DFT results

Crystal & Symmetry & Case & Method & Remark & Result & lab value \\
\hline
Pb6S3SeTe2 & C2/m & - & HSE06 & - & calculated electronic band gap 0.90 eV & - \\
Ni2AuCu & C2/m & - & HISS & - & net magnetization 0.49 μB/atom & - \\
YCo2SiAs & I4mm & on the lattice of YCo2SiP & HISS & - & calculated electronic band gap 0.00 eV & - \\
AgRhHf4 & P4/mmm & - & r²SCAN+SOC & - & DOS within ~0.4 eV of E_F 0.558 states/eV per atom & - \\
HgCd3STe3 & P3m1 & - & PBEsol & - & bulk modulus B_0 44 GPa & - \\
Tl4CdP4S & R3m & - & PBEsol & - & frequency of the lowest Γ-point optical mode (negative values denote imaginary frequencies) 24.94 cm⁻¹ & - \\
Zn5LaP & P4/mmm & on the lattice of LaPd5P & BEEF-vdW & - & DOS within ~0.2 eV of E_F 0.530 states/eV per atom & - \\
Ga3YO6 & R3 & - & r²SCAN & - & E_f -2.50 eV per atom & - \\
CuY & P6_3/mmc & on the lattice of YPt & PBEsol & - & calculated electronic band gap 0.00 eV & unstrained CuY (B2 (CsCl type), Pm-3m): band gap 0 eV (a metal, no gap) \\
Zn2MgSe2Te & P3m1 & - & LC-ωPBE & - & calculated direct gap E_g,dir 6.064 eV & - \\
GaP & Fm-3m & on the lattice of InP & r²SCAN & - & DOS within ~0.2 eV of E_F 0.655 states/eV per atom; mean magnitude of the group velocity on the Fermi surface 7.254 10⁵ m/s & - \\
Cu2ZnGeTe4 & I-42m & +1.5% uniaxial strain along [100] & HSE06 & - & calculated electronic band gap 0.48 eV & - \\
GaLiSe2 & P-4m2 & - & BEEF-vdW & doubtful & orientationally averaged effective hole mass (harmonic average) 0.486 mₑ & - \\
RbRhTe2 & R3m & - & PET-MAD-S 1.6+D3(BJ) (machine-learned potential) & - & frequency of the lowest Γ-point optical mode (negative values denote imaginary frequencies) 72.96 cm⁻¹ & - \\
AuMoNbTa & F-43m & - & MACE-MPA-0 (machine-learned potential) & - & average volume per atom 17.2 Å^3/atom & - \\
W2N & Pmmn & - & r²SCAN & - & λ 0.484; electronic mean free path at T = 300 K 5.288 nm & - \\